Simulation summary

ZrO2(001) (monoclinic, hydroxylated, bridging OH at 7.5 nm⁻²), N atom (in C9H24N3Zr; bonded to 2 C and Zr; one of 2 alike) of the adsorbed product of the step O-H* + Zr(NEtMe)4 → O-Zr(NEtMe)3* + HNEtMe, at a coverage of 0.93/nm² by r2SCAN ΔSCF on r2SCAN+rVV10 geometries (remark: its lab check passed, but had no case like this; the product may have lower forms) -> N 1s binding energy (referenced to the vacuum level of the adsorbate-free surface, calibrated to one measured line) 402.29 eV
surface reaction HfNF3_ads → HfF3_ads + N_ads on HfN(100) terminated by both Hf and N atoms by optB88-vdW//rev-vdW-DF2 (remark: the same calculation in rev-vdW-DF2 missed its lab check; the saddle has no imaginary mode on a rigid slab) -> energy barrier for the surface reaction from the adsorbed initial state 3.11 eV
CHCCHCHCHCC/Rh(100) by RPBE//rev-vdW-DF2 (remark: the same calculation in rev-vdW-DF2 missed its lab check) -> formation energy relative to CH4(g) and H2(g) 8.57 eV
ordered Ga0.875Al0.125As (#216), Hf dopant on an Al site (Hf_{Al}), ordered phase of the alloy by DFT (r2SCAN) -> number of unpaired electrons (q = +1) 0.0, number of unpaired electrons (q = 0) 1, Hf local moment for q = 0 (PAW sphere) 0.45 μ_B
amorphous mixed oxide of indium, gallium and zinc in the atomic proportions 2:1:3, O atom (bonded to 1 In and 3 Zn; 3.44 Å from the defect) at an O vacancy holding one H (charge -1; as H on metal; the missing O was bonded to 2 In and 2 Zn; nearest metals Zn at 1.7 Å, In at 1.8 Å, Zn at 2.0 Å, In at 2.4 Å and In at 3.5 Å) by DFT (r2SCAN) (remark: such values missed their lab check; a learned potential made the glass; it may ionize in a larger cell; metals trap two of the electrons, and in HSE06 such forms are almost never as stable as charge +1) -> ¹⁷O C_Q -2.60 MHz, quadrupolar asymmetry 0.48
CoSi2 (#225), carbon atoms inserted at random interstitial positions, concentration of 2.9 per 100 lattice sites, initially placed at the site identified by a DFT search by DFT-PBEsol (remark: the interstitials may not be on their most stable site) -> ΔE per interstitial when the relaxation is started instead from the site chosen by a machine-learned potential 0.07 eV, energy difference per interstitial atom for the alternative start near sites of Co, those atoms displaced between the sites -0.19 eV
Ge-I, defect pair of a vacancy and Li at an interstitial site (V_{Ge}–Li_{i}), μ_tot(q = -2) = 1 μB, μ_tot(q = -3) = 0 μB by DD-r2SCAN (remark: such values missed their lab check) -> effective vibrational energy ħΩ of the charge -2 state along the -2/-3 configuration coordinate 11 meV, reorganisation energy λ for q = -3, starting at the q = -2 equilibrium geometry 0.22 eV, Huang–Rhys factor on the q = -3 potential energy surface, starting from the q = -2 structure 15, effective vibrational energy ħΩ of the charge -3 state along the -2/-3 configuration coordinate 15 meV
α-Bi2Se3, N dopant on a Se site (N_{Se}), Wyckoff position 6c, 3-fold coordinated by Bi, mean distance 2.85 Å, elemental reservoirs by r2SCAN+rVV10 with HSE06 band edges (remark: not checked against measurements) -> defect formation enthalpy with the Fermi energy at midgap 2.86 eV, most stable charge state with the Fermi level at midgap -1 e
InGaZnO4 with an amorphous structure, O atom (bonded to 3 In and 1 Ga; 3.69 Å from the defect) at an O vacancy holding one H (charge -1; as H on metal; the missing O was bonded to 1 In and 2 Ga; nearest metals Ga at 1.7 Å, Ga at 1.8 Å, In at 2.4 Å, Zn at 2.8 Å and Zn at 3.2 Å) by LAK on r2SCAN geometries (remark: such values missed their lab check; a learned potential made the glass; metals trap two of the electrons, and in HSE06 such forms are almost never as stable as charge +1) -> ¹⁷O C_Q 3.49 MHz
reaction Ni(iPr-dad)2(g) + 25 O3(g) → Ni(s) + 12 CO2(g) + 4 HCN(g) + 13 H2(g) + 25 O2(g) + H2O(g), iPr-dad: 1,4-diisopropyl-1,4-diazabutadiene by ωB97M-V with measured sublimation enthalpies (remark: this method missed its lab check) -> reaction enthalpy at 298 K -91.78 eV
chlorinated m-HfO2(-111) with 2.3 on-top Cl and 6.9 bridge-site Cl per nm², one impact of a neutral 15 eV Ar atom, incident along the normal, aimed at a point 0.1 Å from the highest atom, which is Cl, on a line that passes 0.07 Å from Cl 2.1 Å above the top and 0.70 Å from Hf 0.2 Å below the top, slab at 0 K, depths below the host's highest atom, negative above it by r2SCAN molecular dynamics (remark: one trajectory, not a mean) -> depth coordinate of the projectile at time 98.8 fs -4.21 angstrom, depth coordinate of the projectile at time 133.9 fs -4.73 angstrom, depth coordinate of the projectile at time 166.9 fs -5.22 angstrom
vapor-phase conversion of Pt(CH3)2(CO) into PtH(CH3)2I(CO) via HI oxidative addition by r2SCAN-D4//ωB97X-D3(BJ) (remark: the same calculation in ωB97M-V missed its lab check on transition metals' reaction enthalpies; a species has a lower, rearranged form) -> enthalpy of reaction at 298 K -84.7 kJ mol⁻¹
Mo (#229), ordered alloy formed by replacing 1 out of every 16 Mo atoms with Pd, uncharged Mo15Pd ordered cell, symmetry Pm-3m, pulled along [100] under uniaxial stress by DFT (r2SCAN) -> true stress at 1% elongation 3.25 GPa, true stress at 2.5% elongation 7.72 GPa, true stress at 5% elongation 14.2 GPa, true stress at 7.5% elongation 19.3 GPa, true stress at 10% elongation 22.6 GPa, true stress at 11.2% elongation 23.4 GPa
amorphous mixed oxide of indium, gallium and zinc in the atomic proportions 3:2:1, O atom (bonded to 1 In and 3 Zn; 3.93 Å from the defect) at interstitial H (charge -1; as H on metal; nearest metals Zn at 1.8 Å, In at 1.9 Å, Ga at 2.6 Å, Ga at 3.0 Å and In at 3.0 Å) by DFT (r2SCAN) (remark: not checked against measurements; a learned potential made the glass; usually not the lowest form at this charge; without the cell's charged background, about 0.2 eV higher per unit of positive charge; with the core hole its sign may differ) -> initial-state O 1s core-level binding energy shift relative to the O average in the defect-free film 0.15 eV, O 1s BE shift (initial state only, same atom, defective minus pristine) -0.01 eV
amorphous In-Zn oxide (In:Zn = 1:3), Zn atom (bonded to 4 O at 1.88 to 2.19 Å), defect-free, quenched sample 6 by LAK on r2SCAN geometries (remark: such values missed their lab check; a learned potential made the glass) -> C_Q(⁶⁷Zn) 31.3 MHz
Mg diffusion along the Σ5 (210)[001] symmetric tilt grain boundary in fcc Cu by RPBE (remark: the same calculation in r2SCAN missed its lab check) -> Mg_Cu–V_Cu pair migration barrier along [001] 1.13 eV, Mg_Cu–V_Cu pair migration barrier along [1-20] 1.13 eV, Em^[001] (Mg interstitial/interstitialcy) 1.25 eV
gas-phase dissociative electron attachment e⁻ + MoO2Cl(NMe2) → MoO2Cl⁻ + NMe2 by CCSD(T)//ωB97X-D3(BJ) (remark: not checked against measurements; some of this molecule's thresholds have a large triples correction; a ground state's spin is unsure) -> 0 K thermochemical limit for the reaction 1.36 eV
IrAl (#221), nitrogen atoms inserted at random interstitial positions, 6.1 per 100 host lattice sites, initially placed at the site picked by a machine-learned interatomic potential, static ions, orientationally averaged by LDA + Kubo-Greenwood on PBEsol geometries (remark: not checked against measurements; spin-orbit coupling, which is left out, would probably raise it; the interstitials may not be on their most stable site; another site could change it twofold or more; many interstitials left their starting site) -> residual electrical resistivity 117 μΩ-cm, specific residual resistivity of the defects ρ0/c 19 μΩ cm per % of sites
Pt2Si (I4/mmm), rearranged defect that began as C on Pt's site by DFT-PBEsol (remark: not checked against measurements; a host atom left its site as it relaxed) -> formation energy relative to the most stable C site in the extreme Pt-rich limit, where a native defect has zero formation energy 1.80 eV, formation energy relative to the most stable C site in the extreme Si-rich limit, where a native defect has zero formation energy 0.00 eV, ΔEf relative to the most stable C site (midpoint chemical potentials) 0.00 eV
Be-substituted ZnO in the layered hexagonal phase, kept flat, with Be at 8.33% cation-site occupancy, +3% biaxial strain relative to the wurtzite phase's (0001) plane, one Zn44Be4O48 SQS cell by DFT-PBEsol (remark: the same calculation in HSE06 missed its lab check) -> calculated E_gap (counting any defect levels) 1.15 eV
ordered Mg0.125Zn0.875Se (#216), Ba dopant on a Mg site (Ba_{Mg}), atomically ordered alloy, each species in equilibrium with its pure elemental phase by r2SCAN with HSE06 band edges (remark: not converged with the cell's size; not checked against measurements) -> defect formation enthalpy with the Fermi energy at midgap 0.68 eV, most stable charge state with the Fermi level at midgap 0.00 e
Ir(CH3C(O)CHC(CH2)O) adsorbed on Ir(100) by RPBE//rev-vdW-DF2 (remark: the same calculation in rev-vdW-DF2 missed its lab check) -> formation energy relative to Ir(s), CH4(g), H2O(g) and H2(g) 6.89 eV
Al(CH3) adsorbates on θ-CuAl2(101) with Al/Cu termination, in-plane cell area 1.41 nm² by optB88-vdW//rev-vdW-DF2 (remark: not checked against measurements; lies above a mixture of thinner and denser layers in rev-vdW-DF2) -> average formation energy per adsorbed species at 2.8 per square nanometre, referred to solid aluminum and the gases CH4 and H2 0.10 eV
bare rutile SnO2(110), ordered monolayer of the thiol C10H5F17S (R-SH → RS* + H*, R = 1H,1H,2H,2H-perfluorodecyl, H* on a surface anion), 1.86 molecules per nm², 2 per cell by rev-vdW-DF2 (remark: this kind of calculation missed its lab check; sensitive to the slab's thickness; such changes were mostly too negative) -> vacuum level shift ΔE_vac on coating, excluding band bending -0.51 eV